DFT results

At the DFT-HSE06 level, monoclinic Ga3IrSe3 (space group Cm, no. 8) shows a calculated E_g of 1.94 eV. At the DFT-r2SCAN level, cubic Cs2CdTcCl6 (space group Fm-3m, no. 225) shows a calculated E_g of 1.21 eV. At the r2SCAN+rVV10 level, trigonal Li2Sr4Mg6N7 (space group P3m1, no. 156) shows a calculated E_g of 0.00 eV. According to DFT-HSE06, trigonal LiC6I (space group P3m1, no. 156) has a calculated E_g of 0.19 eV. According to DD-r2SCANH with spin-orbit coupling, hexagonal BaZn(CO3)2 (space group P63/m, no. 176) has a calculated E_g of 8.04 eV. According to HSE06+D3, rhombohedral LiAuCl2 (space group R-3m, no. 166) has a calculated E_g of 3.98 eV. At the DFT-HSE06 level, rhombohedral CsYZn3Te5 (space group R3m, no. 160) shows a calculated E_g of 1.80 eV. At the DFT-HSE06 level, cubic LiSrF3 (space group Pm-3m, no. 221) shows a calculated E_g of 9.54 eV. According to DD-r2SCANH with spin-orbit coupling, Ca4BiBr5 (space group C2/m) has a calculated E_g of 2.41 eV. According to DFT-r2SCAN, K2C2O5 (space group P1) has a calculated E_g of 5.74 eV. According to r2SCAN+D4, triclinic SiOCl2 (space group P-1, no. 2) has a calculated E_g of 6.28 eV. At the r2SCAN+U level, cubic KCrVF6 (space group F-43m, no. 216) shows a calculated E_g of 1.36 eV. At the DFT-HSE06 level, chalcopyrite zinc tin nitride shows a calculated E_g of 1.17 eV. At the DFT-PBEsol level, zircon-type yttrium chromate(V) shows a calculated E_g of 0.00 eV. According to DFT-HSE06, cubic KNiCl3 (potassium nickel trichloride) (space group Pm-3m, no. 221) has a calculated E_g of 3.51 eV. At the DFT-HSE06 level, tetragonal BaHfCl6 (space group P42/m, no. 84) shows a calculated E_g of 5.32 eV.